DFT results

monoclinic HfO2, N(O)-In(Hf), charge +1, spin 1/2, on the O site with 3 Hf at a mean 2.08 Å, about C1 symmetry, nucleus: N with 1 O at 1.39 Å and 2 Hf at 2.14 to 2.25 Å, part of the defect and with the most spin
functional: HSE06
net p-electron spin within the atom's projector augmented-wave sphere: 0.525 electrons

monoclinic ZrO2 in P21/c, Ga on Zr's site, charge 0, spin 1/2, about C1 symmetry, nucleus: O with 1 Ga at 1.91 Å and 2 Zr at 2.03 to 2.15 Å, 2.74 Å from the atom with the most spin
functional: HSE06
remark: a lower, rearranged state exists
net p-electron spin within the atom's projector augmented-wave sphere: 0.016 electrons

wurtzite AlN, Sc(Al)-Ca(Al), charge +1, spin 1, about Cs symmetry, nucleus: N with 4 Al at 1.85 to 1.90 Å, 2.8 Å from the atom with the most spin, mean of 2 alike
functional: HSE06
net p-electron spin within the atom's projector augmented-wave sphere: 0.043 electrons